Calculated properties

tetrataenite (NiFe) by DFT-PBEsol → average DOS within approximately ±0.2 eV of the Fermi level 0.627 states/eV per atom, average Fermi velocity 4.505 10⁵ m/s, near-EF spin polarization -30.34 %, maximum spin magnetic moment on a single atom 2.522 Bohr magnetons; vs experimental value: Fe0.5Ni0.5 (alloy, Fm-3m): ordered moment 2.54 μB (single crystal, for Fe, 300 K, disordered, neutron scattering)
B1 LaTe (110) surface, film thickness 13.6 Å by DFT (LDA) (remark: doubtful) → average DOS within approximately ±0.2 eV of the Fermi level 0.611 states/eV per atom